Computed values

Ba2CaNbO9SrTa (space group P3m1) by r2SCAN+D3(BJ) (remark: doubtful: the cell and its end members may not have kept one structure) → formation energy referenced to the P3m1 phases of Ba3SrTaNbO9 and Ca3SrTaNbO9 16.6 meV per atom
BaCa2NbO9SrTa (space group P3m1) by HSE06 hybrid DFT (remark: doubtful: it includes the strain energy of another functional's geometry) → formation energy referenced to the P3m1 phases of Ba3SrTaNbO9 and Ca3SrTaNbO9 6.122 meV per atom